Simulation summary

PBE predicts that a BaCuInH6(1 1 0) slab in F-43m (thickness t = 10.8 Å) has a work function Φ of 3.79 eV. r2SCAN predicts that a WVO4(1 0 0) slab in Cmmm (thickness t = 6.6 Å) (remark: not the ground state) has a work function Φ of 4.69 eV. PBE predicts that the (11-20) surface of BaSi2 in P6/mmm (4.1 Å film) has a work function Φ of 3.29 eV. PBEsol+D3(BJ) gives silicon replacing antimony (site 3 of 4) in a sheet of Sb6SSe4Te4 (Si doping level: 16.7%) (remark: doubtful) a work function Φ of 4.62 eV. LDA gives a TaNb2CN2(0 1 0) slab in Immm (thickness t = 6.6 Å) a work function Φ of 3.65 eV. PBE predicts that the (11-20) surface of TaNbC in P3m1 (7.8 Å film) has a work function Φ of 3.50 eV. r2SCAN gives a HfTaNb2N4(11-20) slab in P3m1 (thickness t = 4.5 Å) a work function Φ of 4.05 eV. PBE gives a Ti2AgZn(1 1 0) slab in P4/mmm (thickness t = 6.0 Å) (remark: doubtful) a work function Φ of 4.04 eV. PBEsol predicts that the (010) surface of Th2SiGe in Pmc21 (17.6 Å film) has a work function Φ of 3.47 eV. PBEsol gives a HfTiN2(0 1 0) slab in C2/m (thickness t = 9.3 Å) a work function Φ of 3.05 eV. LDA gives a two-dimensional structure of TiSn2Se6 in C2/m (layer count 2) a work function Φ of 5.90 eV. PBEsol gives a Ti2GeSi3(1 0 0) slab in C2 (thickness t = 4.2 Å) a work function Φ of 4.29 eV. PBEsol gives an IrCoNiSi6(1 0 0) slab in I4mm (thickness t = 7.7 Å) a work function Φ of 4.89 eV. PBE gives the (010) surface of Hg3Se2Te in Imm2 (20.4 Å film) a work function Φ of 5.16 eV. PBEsol predicts that a MoAlB MAB phase(0 0 1) slab (thickness t = 6.2 Å) has a work function Φ of 4.49 eV. PBE+D3(BJ) predicts that a two-dimensional structure of ZrTe2 in P-3m1 (layer count 3) has a work function Φ of 4.89 eV. r2SCAN predicts that the (010) surface of PtNiSi2 in Pmc21 (11.5 Å film) has a work function Φ of 4.70 eV. r²SCAN+rVV10 predicts that the (100) surface of ThSb2 in P4/nmm (6.5 Å film) has a work function Φ of 4.16 eV. PBE predicts that the (11-20) surface of TaW2MoN4 in P3m1 (5.7 Å film) has a work function Φ of 4.28 eV. r2SCAN gives a HfTa2NbO8(0 1 0) slab in Imm2 (thickness t = 7.0 Å) a work function Φ of 4.33 eV. r²SCAN+D3(BJ) predicts that a Hf2Pd(1 0 0) slab in I4/mmm (thickness t = 4.9 Å) has a work function Φ of 3.74 eV. LDA gives a Ni2Al5(1 1 0) slab in C2/m (thickness t = 10.6 Å) a work function Φ of 4.01 eV. r2SCAN gives a two-dimensional structure of TaMoTe2Se2 (remark: doubtful) a work function Φ of 5.17 eV. LDA predicts that the (0 0 1) face of krutaite (CuSe2) (thickness t = 12.1 Å) has a work function Φ of 5.11 eV. optB88-vdW predicts that a corundum V2O3(0001) slab (thickness t = 4.7 Å) has a work function Φ of 2.95 eV. In the lab, V2O3 (R-3c) shows a work function of 4.9 eV (photoemission spectroscopy). LDA gives a TiMoCu2(1 0 0) slab in Pmn2_1 (thickness t = 8.8 Å) a work function Φ of 4.80 eV. PBEsol gives the (11-20) surface of hcp Ag in P63/mmc (5.7 Å film) a work function Φ of 4.33 eV. Experimentally, Ag (Fm-3m) has a work function of 4.6 eV (electrode layer, UPS). LDA predicts that an orthorhombic PdSi(0 1 0) slab (thickness t = 6.9 Å) has a work function Φ of 4.79 eV. PBEsol predicts that a Ta2NbGe4Si2(0 0 1) slab in C222 (thickness t = 6.7 Å) has a work function Φ of 4.28 eV. LDA gives the (100) surface of Bi2O2Se in I4/mmm (5.8 Å film) a work function Φ of 4.41 eV. revPBE+D3(BJ) predicts that a t-Te(10-11) slab (thickness t = 17.9 Å) has a work function Φ of 5.09 eV. When Te (P3121) is measured, the work function is 4.7 eV (contact potential). PBE gives a W3Mo2(1 1 0) slab in C2/m (thickness t = 12.6 Å) a work function Φ of 4.19 eV.